DFT results

Calculations on Cu1 Ge2 Sr1 (R$\bar{3}$m) with r2SCAN yield a resistivity from phonons at 300 K (in the basal plane) of 21.99 μΩ cm, a resistivity from phonons at 300 K (along c) of 33.81 μΩ cm, an electron-phonon coupling constant λ of 0.446 and an electrons' mean free path at 300 K of 8.070 nm.
Calculations on La3 N3 O4 Si2 (I$\bar{4}$m2) with MACE-MPA-0 (machine-learned potential) (remark: without LO-TO splitting) yield a highest zone-center phonon of 902 cm-1.
With PET-OMat-S (machine-learned potential), we obtain for Fe1 Ni2 Te4 (C2/m) (pressurized to 10 GPa) a volume of 18 Å³/atom.
With r²SCAN+D3(BJ)-ATM, we obtain for Br1 S2 Sb2 Sc1 Se2 (C2/m) a theoretical band gap of 1.5 eV.
Calculations on Hf1 S2 Se2 Ti1 (P3m1) with r²SCAN-L yield a theoretical band gap of 0.3 eV.
With PET-OMAD-S (machine-learned potential), we obtain for Nb1 W3 (Cmcm) a shear modulus (Hill average) of 97.42 GPa, a Young's modulus (Hill average) of 259.5 GPa, a Poisson's ratio (Hill average) of 0.332, a longitudinal speed of sound in a polycrystal of 4.825 km/s, a transverse speed of sound in a polycrystal of 2.421 km/s and an elastic Debye temperature of 320.2 K.
With PBEsol, we obtain for calcium chloride (Fm$\bar{3}$m) (remark: without LO-TO splitting) a highest zone-center phonon of 195 cm-1.
Calculations on Ni1 Rh1 V6 (Pm$\bar{3}$) with PBEsol (remark: without LO-TO splitting) yield a highest zone-center phonon of 330 cm-1.
With r²SCAN+rVV10, we obtain for As1 B1 Si2 (I$\bar{4}$2d) (remark: doubtful: the gap is so narrow that the bands may be inverted) an electron effective mass of 0.28 m_e.
With PBEsol, we obtain for In2 Te1 (Cmcm) ((100) plane strained biaxially by -1%) a volume of 29 Å³/atom.
Calculations on Cd3 Pt1 (P4/mmm) with r2SCAN yield an elastic constant C33 of 93.57 GPa, an elastic constant C44 of 12.86 GPa, a Poisson's ratio (Hill average) of 0.417 and a longitudinal speed of sound in a polycrystal of 3.007 km/s.
Calculations on La1 O6 Pb1 Sb1 (P312) ((11$\bar{2}$0) plane strained biaxially by -1%) with r2SCAN yield a theoretical smallest direct gap of 2.847 eV.
With optB88-vdW, we obtain for Ga2 Ir3 Zr2 (R$\bar{3}$m) (remark: doubtful: it includes the strain energy of another functional's geometry) a formation energy of -0.7 eV/atom.
Calculations on tin monoxide (Pmn2$_{1}$) ((001) plane strained biaxially by +1%) with r²SCAN+rVV10 (remark: doubtful) yield a lattice constant c of 3.940 Å.
With HSE06, we obtain for Ag1 As2 In1 (P2/m) (remark: doubtful: it relaxed to a cell whose proportions differ from the given one's by over 8%) a density of states within about 0.2 eV of the Fermi level of 0.288 states/eV per atom and a mean Fermi velocity of 7.986 10⁵ m/s.
With PBEsol0, we obtain for At1 H4 N1 (Imm2) ((001) plane strained biaxially by +2%) a theoretical smallest direct gap of 4.370 eV.
With PET-OMat-S (machine-learned potential), we obtain for Ba1 Mg1 Na2 (Fm$\bar{3}$m) a formation energy of 0.1 eV/atom.
With rev-vdW-DF2, we obtain for Cd1 S2 Te2 Zn3 (Amm2) a volume of 26 Å³/atom.
With MACE-MPA-0 (machine-learned potential), we obtain for Cu3N (Pm-3m) (+2.4% biaxial strain in the (110) plane, other dimensions held) an energy relative to the unstrained cell of 10.86 meV/atom and a mean in-plane stress, positive in tension of 5.039 GPa.
With HSE06, we obtain for Rb4ZnP2 (R-3m) a volume of 39 Å³/atom.
With PBEsol, we obtain for Hg1 Mg3 S3 Se1 (R3m) a lowest optical phonon at the zone centre (negative if imaginary) of 27.58 cm⁻¹.
Calculations on A15 V$_{3}$Au (Pm$\bar{3}$n) with r2SCAN (remark: without LO-TO splitting) yield a highest zone-center phonon of 240 cm-1.
Calculations on Be1 Mn3 Ta2 (R$\bar{3}$m) with MACE-MPA-0 (machine-learned potential) yield a volume of 13 Å³/atom.
With PBEsol, we obtain for Cu1 La1 Mg1 (P4/nmm) a density of states within about 0.2 eV of the Fermi level of 0.761 states/eV per atom, a shear modulus (Hill average) of 13.01 GPa, a Young's modulus (Hill average) of 35.73 GPa, an elastic constant C11 of 57.47 GPa, an elastic constant C12 of 48.00 GPa and an elastic constant C13 of 38.34 GPa.
With HSE06, we obtain for Hg1 Se2 Te2 Zn3 (Cm) a mean distance from the Hg site to its 4 nearest neighbours of 2.712 Å.
With HSE06, we obtain for Mg5 O7 Zn2 (I4/mmm) (pressurized to 5 GPa) a theoretical band gap of 4.6 eV.
With mBEEF, we obtain for Hf1 S3 Ti2 (P$\bar{6}$2c) a density of states within about 0.4 eV of the Fermi level of 0.211 states/eV per atom and an energy of mixing from TiS and HfS in the P-6m2 structure of 7.380 meV/atom.
With r2SCAN, we obtain for MgLa2SiO6 (I4/m) a lowest optical phonon at the zone centre (negative if imaginary) of -37.71 cm⁻¹, a mean electronic relative permittivity of 4.372, a long-wavelength refractive index (mean over directions) of 2.091 and a birefringence (extraordinary less ordinary index) of 0.030.
Calculations on Be4 Cd1 Te5 (I$\bar{4}$m2) (uniaxial strain ∥ [001]: +0.8%) with HISS (remark: doubtful: the k-points may have missed a band edge, or a crossing of bands) yield a theoretical band gap of 2.8 eV.
Calculations on As6 In7 N1 (R3m) with PET-OMat-S (machine-learned potential) yield a bulk modulus of 52 GPa.
Calculations on Hf2 S4 Te2 Zr1 (P3m1) (pressurized to 4 GPa) with r2SCAN yield a density of states within about 0.2 eV of the Fermi level of 0.208 states/eV per atom.
With r2SCAN, we obtain for F6 Ir1 K2 Na1 (Fm$\bar{3}$m) a volume of 15 Å³/atom.